First-principles data

r²SCAN+rVV10 and r²SCAN run on barium indium telluride (BaIn2Te4) (No. 66) finished: wavenumber of the most intense infrared band = 143 cm^-1, absolute infrared intensity of the most intense band = 316 km/mol, total intensity of the IR-active modes = 998 km/mol, maximum polar-mode LO frequency ω_LO = 184 cm^-1
r²SCAN+U and PBEsol+U run on h-TmFeO3 finished: wavenumber of the most intense infrared band = 321 cm^-1, absolute infrared intensity of the most intense band = 1753 km/mol, total intensity of the IR-active modes = 4172 km/mol, maximum polar-mode LO frequency ω_LO = 687 cm^-1
DFT-r2SCAN run on LaAgTa2O7 (I-4m2) finished: wavenumber of the most intense infrared band = 196 cm^-1, absolute infrared intensity of the most intense band = 4161 km/mol, total intensity of the IR-active modes = 12919 km/mol, maximum polar-mode LO frequency ω_LO = 898 cm^-1
r²SCAN and HSE06 run on Np(PO4)F (No. 14) finished: wavenumber of the most intense infrared band = 1039 cm^-1, absolute infrared intensity of the most intense band = 1648 km/mol, total intensity of the IR-active modes = 7477 km/mol, maximum polar-mode LO frequency ω_LO = 1195 cm^-1